First-principles data

| Crystal | Space group | Method | Result |
|---|---|---|---|
| calcium gallium nitride (Ca$_{4}$Ga$_{2}$N) | #141 | r²SCAN | shortest Ca–N distance 2.35 Å; closest Ga–Ga contact distance 2.99 Å |
| Pd5Bi | Cmmm | r²SCAN | closest Pd–Pd contact distance 2.77 Å; shortest Pd–Bi distance 2.83 Å |
| Sr3Ca5 | P4mm | r²SCAN | closest Ca–Ca contact distance 3.90 Å; shortest Sr–Ca distance 4.02 Å; closest Sr–Sr contact distance 4.11 Å |
| C$_{10}$H$_{16}$N$_{10}$S$_{2}$Zn | #15 | r2SCAN+rVV10 | shortest N–H distance 1.02 Å; shortest C–H distance 1.09 Å; shortest C–N distance 1.18 Å; shortest C–S distance 1.61 Å; shortest Zn–N distance 1.93 Å |